First-principles data

Crystal, Space group, Case, Functional, Remark, Result
diamond-cubic Ge, Fd-3m, "N substitutional next to a N substitutional, at the measured lattice, charge 0, atom: Ge with 1 N at 1.94 Å and 3 Ge at 2.46 to 2.52 Å, 1.9 Å from the defect", r2SCAN, -, Bader charge of Ge (ground state) 0.51 e; change in the Bader charge of Ge (from the perfect crystal) 0.51 e
zinc-blende SiGe, F-43m, "Si vacancy next to a H interstitial, an ordered alloy, charge +1, atom: Ge with 1 H at 1.54 Å and 3 Si at 2.39 Å, 1.5 Å from the defect", r2SCAN, leaves out electrons in basins with no nucleus, Bader charge of Ge (ground state) -0.03 e; change in the Bader charge of Ge (from the perfect crystal) 0.32 e
alpha-quartz GeO2, -, "N at the O position, charge -1", r2SCAN, -, Bader charge of Ge (mean over 2 atoms 1.8 Å from the defect's centre) 2.35 e; Bader charge of O (one atom 2.8 Å from the defect's centre) -1.26 e; Bader charge of O (mean over 2 atoms 2.9 Å from the defect's centre) -1.27 e; Bader charge of O (mean over 4 atoms 3.0 Å from the defect's centre) -1.26 e; Bader charge of Ge (one atom 3.1 Å from the defect's centre) 2.52 e; Bader charge of O (one atom 3.1 Å from the defect's centre) -1.26 e